Simulation summary

At the DFT (r2SCAN) level, La2Au2Ga in P4/mbm shows a mean Bader atomic volume of lanthanum of 22.5 Å^3, a mean Bader atomic volume of gold of 28.1 Å^3 and a mean Bader atomic volume of gallium of 28.0 Å^3. At the DFT (r2SCAN) level, LaPt5Sn2 in Immm shows a mean Bader atomic volume of lanthanum of 21.2 Å^3, a mean Bader atomic volume of platinum of 20.9 Å^3 and a mean Bader atomic volume of tin of 16.9 Å^3. According to r2SCAN+rVV10, C₂₆H₄₈N₂O₄ in P1̄ has a mean Bader atomic volume of carbon of 8.2 Å^3, a mean Bader atomic volume of hydrogen of 6.5 Å^3, a mean Bader atomic volume of oxygen of 17.7 Å^3 and a mean Bader atomic volume of nitrogen of 14.0 Å^3. At the DFT (r2SCAN) level, intermetallic ZrNi₂Pd in P4/mmm shows a mean Bader atomic volume of zirconium of 12.2 Å^3, a mean Bader atomic volume of nickel of 13.2 Å^3 and a mean Bader atomic volume of palladium of 17.1 Å^3. At the r2SCAN+rVV10 level, K2TeCl4 in I4/mmm shows a mean Bader atomic volume of potassium of 20.8 Å^3, a mean Bader atomic volume of tellurium of 35.2 Å^3 and a mean Bader atomic volume of chlorine of 32.6 Å^3. According to r2SCAN+U+rVV10, potassium strontium manganese iodide (KSrMnI₅) in C2/c has a mean Bader atomic volume of potassium of 24.9 Å^3, a mean Bader atomic volume of strontium of 20.6 Å^3, a mean Bader atomic volume of manganese of 16.6 Å^3 and a mean Bader atomic volume of iodine of 58.0 Å^3. According to DFT (r2SCAN), intermetallic Ti₂Nb₄Mo₃ in P3̄m1 has a mean Bader atomic volume of titanium of 11.2 Å^3, a mean Bader atomic volume of niobium of 17.2 Å^3 and a mean Bader atomic volume of molybdenum of 19.9 Å^3. At the r2SCAN+rVV10 level, barium indium antimonide (Ba₃In₂Sb₄) in C2/m shows a mean Bader atomic volume of barium of 30.2 Å^3, a mean Bader atomic volume of indium of 26.6 Å^3 and a mean Bader atomic volume of antimony of 45.8 Å^3. According to r2SCAN+rVV10, rubidium gold sulfide (RbAuS) in Cmcm has a mean Bader atomic volume of rubidium of 26.7 Å^3, a mean Bader atomic volume of gold of 30.3 Å^3 and a mean Bader atomic volume of sulfur of 29.4 Å^3. At the DFT (r2SCAN) level, Sr3Ga3SbSi2O14 in P321 shows a mean Bader atomic volume of strontium of 17.2 Å^3, a mean Bader atomic volume of gallium of 8.1 Å^3, a mean Bader atomic volume of antimony of 8.7 Å^3, a mean Bader atomic volume of silicon of 2.9 Å^3 and a mean Bader atomic volume of oxygen of 15.2 Å^3. According to DFT (r2SCAN), intermetallic CuAgIn in Pnma has a mean Bader atomic volume of copper of 14.4 Å^3, a mean Bader atomic volume of silver of 17.9 Å^3 and a mean Bader atomic volume of indium of 18.4 Å^3. At the DFT (r2SCAN) level, plutonium sesquicarbide in I4̄3d shows a mean Bader atomic volume of plutonium of 18.7 Å^3 and a mean Bader atomic volume of carbon of 11.3 Å^3. At the r2SCAN+rVV10 level, FeH3C4PO4 in Cc shows a mean Bader atomic volume of iron of 10.8 Å^3, a mean Bader atomic volume of hydrogen of 9.3 Å^3, a mean Bader atomic volume of carbon of 10.7 Å^3, a mean Bader atomic volume of phosphorus of 11.9 Å^3 and a mean Bader atomic volume of oxygen of 19.1 Å^3. According to DFT (r2SCAN), intermetallic Hf₂ZrRu₃ in P4/mmm has a mean Bader atomic volume of hafnium of 12.9 Å^3, a mean Bader atomic volume of zirconium of 12.9 Å^3 and a mean Bader atomic volume of ruthenium of 21.1 Å^3. At the DFT (r2SCAN) level, dysprosium cobalt germanide (Dy₂Co₃Ge₅) in C2/c shows a mean Bader atomic volume of dysprosium of 15.8 Å^3, a mean Bader atomic volume of cobalt of 13.7 Å^3 and a mean Bader atomic volume of germanium of 17.4 Å^3. At the DFT (r2SCAN) level, YNb₂O₅N in P1 shows a mean Bader atomic volume of yttrium of 12.1 Å^3, a mean Bader atomic volume of niobium of 9.5 Å^3, a mean Bader atomic volume of oxygen of 13.0 Å^3 and a mean Bader atomic volume of nitrogen of 14.2 Å^3. At the r2SCAN+U level, LiV2O4 in R-3m shows a mean Bader atomic volume of lithium of 3.0 Å^3, a mean Bader atomic volume of vanadium of 7.2 Å^3 and a mean Bader atomic volume of oxygen of 13.1 Å^3. According to r2SCAN+rVV10, lanthanum monosulfide in P6₃/mmc has a mean Bader atomic volume of lanthanum of 24.3 Å^3 and a mean Bader atomic volume of sulfur of 26.9 Å^3. According to DFT (r2SCAN), intermetallic Ca₂NiGa₂ in C2/m has a mean Bader atomic volume of calcium of 15.2 Å^3, a mean Bader atomic volume of nickel of 21.1 Å^3 and a mean Bader atomic volume of gallium of 28.6 Å^3. At the DFT (r2SCAN) level, Sc6CP2Se3 in C2/m shows a mean Bader atomic volume of scandium of 10.7 Å^3, a mean Bader atomic volume of carbon of 20.1 Å^3, a mean Bader atomic volume of phosphorus of 26.8 Å^3 and a mean Bader atomic volume of selenium of 28.4 Å^3. At the DFT (r2SCAN) level, Zr2FeP2 in C2/m shows a mean Bader atomic volume of zirconium of 13.4 Å^3, a mean Bader atomic volume of iron of 12.3 Å^3 and a mean Bader atomic volume of phosphorus of 20.8 Å^3. At the DFT (r2SCAN) level, NiIrZn2 in P4/mmm shows a mean Bader atomic volume of nickel of 12.0 Å^3, a mean Bader atomic volume of iridium of 18.1 Å^3 and a mean Bader atomic volume of zinc of 10.3 Å^3. At the r2SCAN+rVV10 level, cesium sodium thallium bromide (Cs₂NaTlBr₆) in Fm3̄m shows a mean Bader atomic volume of cesium of 40.5 Å^3, a mean Bader atomic volume of sodium of 8.9 Å^3, a mean Bader atomic volume of thallium of 18.8 Å^3 and a mean Bader atomic volume of bromine of 39.8 Å^3. According to r2SCAN+rVV10, C₈H₄IO₃Re in P2₁2₁2₁ has a mean Bader atomic volume of rhenium of 16.3 Å^3, a mean Bader atomic volume of hydrogen of 6.3 Å^3, a mean Bader atomic volume of carbon of 11.1 Å^3, a mean Bader atomic volume of oxygen of 19.8 Å^3 and a mean Bader atomic volume of iodine of 45.7 Å^3. At the r2SCAN+rVV10 level, ordered Ba₀.₅Sr₁.₅Ni in C2/m shows a mean Bader atomic volume of barium of 43.0 Å^3, a mean Bader atomic volume of strontium of 40.7 Å^3 and a mean Bader atomic volume of nickel of 32.0 Å^3. At the DFT (r2SCAN) level, nickel zinc arsenide (Ni₂ZnAs) in P2₁/c shows a mean Bader atomic volume of nickel of 12.1 Å^3, a mean Bader atomic volume of zinc of 13.1 Å^3 and a mean Bader atomic volume of arsenic of 15.8 Å^3. At the DFT (r2SCAN) level, aluminum selenide in Cc shows a mean Bader atomic volume of aluminum of 6.4 Å^3 and a mean Bader atomic volume of selenium of 38.0 Å^3. According to DFT (r2SCAN), Ba2YbNbO6 in Fm-3m has a mean Bader atomic volume of barium of 22.7 Å^3, a mean Bader atomic volume of ytterbium of 11.7 Å^3, a mean Bader atomic volume of niobium of 8.8 Å^3 and a mean Bader atomic volume of oxygen of 13.7 Å^3. At the r2SCAN+rVV10 level, intermetallic ZnBi in P6₃/mmc shows a mean Bader atomic volume of zinc of 16.6 Å^3 and a mean Bader atomic volume of bismuth of 31.4 Å^3. According to r2SCAN+rVV10, scandium hafnium telluride (ScHf₂Te₄) in C2/m has a mean Bader atomic volume of scandium of 11.9 Å^3, a mean Bader atomic volume of hafnium of 16.1 Å^3 and a mean Bader atomic volume of tellurium of 36.0 Å^3. At the r2SCAN+rVV10 level, C34H28CoN4O10 in P-1 shows a mean Bader atomic volume of nitrogen of 13.1 Å^3, a mean Bader atomic volume of hydrogen of 5.1 Å^3, a mean Bader atomic volume of cobalt of 9.0 Å^3, a mean Bader atomic volume of carbon of 9.9 Å^3 and a mean Bader atomic volume of oxygen of 16.6 Å^3. At the DFT (r2SCAN) level, YSc2Ru in P4/mmm shows a mean Bader atomic volume of yttrium of 31.6 Å^3, a mean Bader atomic volume of scandium of 14.7 Å^3 and a mean Bader atomic volume of ruthenium of 29.8 Å^3.